Within HSE06-D3(BJ)//r2SCAN+rVV10, the etch step (*O)2Si(OH)2 + HF(g) + NH3(g) → (*O)SiF(OH)2 + *OH + NH3(g) (HF breaking the Si-O back bond, with NH3 as the proton's relay) on amorphous SiO2 with 4.1 OH per nm² (at a site where one Si atom starts bonded to O at 1.60, O at 1.63, O at 1.64, O at 1.64 Å, 1.45 nm² cell) (remark: not checked against measurements; a proton is already shared or passed in the adsorbed state; one patch of a glass that a learned potential made; one site of one small amorphous model; the surface is metastable, as it has a lower form) is found to have a total co-adsorption energy of the two molecules in the initial state, negative for binding of -1.76 eV.